Simulation summary

1. amorphous SiO₂ surface bearing 4.1 OH groups per nm², reaction O-[C3H9Si]* + AlEt3 → O-AlEt2* + [C3H9Si]Et (AlEt3 = triethylaluminium) at a full inhibitor layer of (dimethylamino)trimethylsilane (bound by SiMe3(NMe2) + H* → SiC3H9* + C2H7N; 2.8 per nm²), less one molecule per cell,, 1.45 nm² surface unit cell, gas-phase pressure of 10 Pa: transition-state theory on HSE06-D3(BJ)//r2SCAN+rVV10 (remark: not checked against measurements; one patch of a glass that a learned potential made; the slab has a lower form; with estimated vibrations) log10 of the rate constant of the reaction from the adsorbed state in s⁻¹ (250 °C) -10.4